Simulation summary

According to r2SCAN, Y3Au2Ga3 (Cmcm) has an ε″ (interband, 3 eV) of 10 and an ε″ (interband, 5 eV) of 8.8.
At the r2SCAN level, Ta3NbFe2 (P4/mmm) shows a plasma energy ħω_p of 4.38 eV, a square root of the mean-square Fermi velocity of 4.10 ×10⁵ m/s, a product of electrical resistivity ρ and carrier mean free path λ of 11.5 ×10⁻¹⁶ Ω m², an ω_p,min of 2.00 eV, a ħω_p (max) of 5.17 eV and a figure of merit ρλ along the optimal transport axis of 8.30 ×10⁻¹⁶ Ω m².
According to r²SCAN shifted to the HSE06 gap, Na2TcCl2F4 (C2/m) has a direct absorption onset at α = 1 μm⁻¹ of 4.16 eV, a calculated E_onset − E_g of 0.86 eV, a direct absorption onset at α = 10 μm⁻¹ of 5.14 eV, an absorption coefficient at 589 nm from direct transitions of 0.00 per μm and an ideal solar cell efficiency for a 0.5 μm thick absorber with direct absorption only of 0.0 %.
According to r2SCAN, Pd5GeBi (P4/mmm) has a mean Bader charge on palladium atoms of -0.23 e, a mean Bader charge on germanium atoms of 0.52 e and a mean Bader charge on bismuth atoms of 0.61 e.
According to r2SCAN, ScPd5 (Cmmm) has an ε_1 at 633 nm of 0.33 and an imaginary permittivity ε″ at 633 nm of 18.
At the r2SCAN level, the 193Ir Mössbauer spectrum of Sr2IrPt3Ge4 (P-4m2) shows an Ir Mössbauer isomer shift with respect to iridium metal of -0.65 mm/s.
At the r2SCAN level, Ni2CuAgN (P4/mmm) shows a mean Bader charge on nickel atoms of 0.44 e, a mean Bader charge on copper atoms of 0.51 e, a mean Bader charge on silver atoms of -0.13 e and a mean Bader charge on nitrogen atoms of -1.25 e.
According to r²SCAN+rVV10, RbBeTiTe3 (P21/m) has a Te 5p orbital occupancy per atom of 4.6 and a band center ε_5p − E_F of occupied Te states of -2.88 eV.
At the r2SCAN level, V2RuC (R-3m) shows a magnitude of C_Q(Ru) of 40.3 MHz, a maximum ruthenium nuclear quadrupole resonance (NQR) frequency of 12.1 MHz, a carbon electric field gradient (V_zz) of 0.09 ×10²¹ V/m² and a carbon electric field gradient (EFG) asymmetry parameter of 0.00.
At the r²SCAN+U level, strontium cobaltite (P63/mmc) shows an average Bader volume of Sr of 16.3 Å3, an average Bader volume of Co of 6.4 Å3 and an average Bader volume of O of 12.2 Å3.
According to r2SCAN, EuGd2BeO5 (P21/c) has an effective mass of electrons of 5.50 mₑ.
At the r2SCAN level, LaZnIn5 (P4/mmm) shows an In 5s orbital occupancy per atom of 1.2, a band center ε_5s − E_F of occupied In states of -5.31 eV, an In 5p orbital occupancy per atom of 1.9 and a band center ε_5p − E_F of occupied In states of -3.04 eV.
At the r2SCAN level, FeRuP2 (Pmc21) shows a bulk elastic modulus of 193 GPa.
According to r²SCAN+rVV10, Bi3Se4Br (C2/m) has an elastic stiffness constant C46 of -0.7 GPa.
At the r2SCAN level, Sr2AgZn (P4/mmm) shows a lightness (L*) of 73, a CIELAB red-green coordinate a* of 11, a CIELAB yellow-blue coordinate b* of -2 and a CIELAB chroma of 11.
At the r2SCAN level, Ca2Pt2In3 (C2/m) shows an unscreened intraband plasma energy of 4.38 eV, a minimum Drude plasma frequency over polarization directions of 3.61 eV, a lowest-energy plasmon of 11.53 eV, a localized surface plasmon resonance quality factor −ε_1/ε_2 at 633 nm of 0.39, a solar absorptance α_s (opaque) of 39 % and a luminous transmittance T_lum for a 10 nm thin film of 30 %.
At the r²SCAN+rVV10 level, HgBeTe2 (P-4m2) shows a calculated smallest direct gap of 1.11 eV and a calculated energy gap including spin-orbit interaction of 0.49 eV.
At the r²SCAN+U level, Cu2ZnIrO6 (P1) shows an O 2p orbital occupancy per atom of 5.0 and a barycentre of the filled part of the O 2p band referenced to the valence band edge E_v of -3.65 eV.
According to r2SCAN, Au8Zn2Al (C2/m) has a zinc electric field gradient (V_zz) of -3.74 ×10²¹ V/m², a zinc electric field gradient (EFG) asymmetry parameter of 0.81, a magnitude of C_Q(Zn) of 11.0 MHz, a maximum zinc nuclear quadrupole resonance (NQR) frequency of 3.01 MHz, an aluminum electric field gradient (V_zz) of 2.16 ×10²¹ V/m² and an aluminum electric field gradient (EFG) asymmetry parameter of 0.83.
According to r2SCAN, Ni9PtGe2 (P4/mmm) has a V/N of 11.3 Å³ per atom.
At the r2SCAN level, V2Cr4Ga3N3 (C2/c) shows a NN V–N separation of 2.00 angstrom, a NN Cr–N separation of 2.02 angstrom and a NN Cr–Ga separation of 2.67 angstrom.
According to r2SCAN, NaAuSn (Pnma) has an Au 5d partial density of states at the Fermi level per eV per Au atom of 0.060, a Sn 5s partial density of states at the Fermi level per eV per Sn atom of 0.039 and a Sn 5p partial density of states at the Fermi level per eV per Sn atom of 0.45.
According to r2SCAN, CoIr2 (Immm) has an ε″ (interband, 0.5 eV) of 114, an ε″ (interband, 0.75 eV) of 84, an ε″ (interband, 1 eV) of 66, an ε″ (interband, 1.25 eV) of 50, an ε″ (interband, 1.5 eV) of 44 and an ε″ (interband, 2 eV) of 40.
According to r2SCAN, SrAlB3O6F2 (P21/c) has an elastic stiffness constant C46 of 29.7 GPa.
At the HSE06 level, RbLi2PbF5 (P4/mmm) shows a calculated smallest direct gap of 5.98 eV, a calculated energy gap including spin-orbit interaction of 5.66 eV and a calculated lowest direct bandgap including spin-orbit interaction of 5.66 eV.
At the r²SCAN+rVV10 level, KVOBr4 (C2) shows a formation energy of -1.50 eV atom⁻¹.
According to r2SCAN, BaPt4CuSn2 (R-3m) has a V/N of 20.6 Å³ per atom.
According to r2SCAN, SrSnO3 (C2/m) has an elastic stiffness constant C46 of 15.9 GPa.
At the r²SCAN+rVV10 level, AgIn2AsS2 (I-4m2) shows a bulk/shear modulus ratio of 3.53, a longitudinal elastic wave velocity (v_l) of 4.04 km/s, a shear-wave speed c_s of 1.83 km/s, a v_m of 2.06 km/s, a Debye characteristic temperature of 209 K and a κ_ph,min of 0.49 W m-1 K-1.
According to r2SCAN, TiVGe (P4/nmm) (remark: elastically unstable) has a density of 6.32 g cm⁻³.
At the r2SCAN level, La5Rh2In (I4/mcm) shows a ρλ figure of merit along the worst transport axis of 39.9 ×10⁻¹⁶ Ω m² and a charge-current spin polarization P_j of -3 %.
At the HSE06 level, Rb2ZnPd3F12 (C2/m) shows a calculated band gap of 0.00 eV.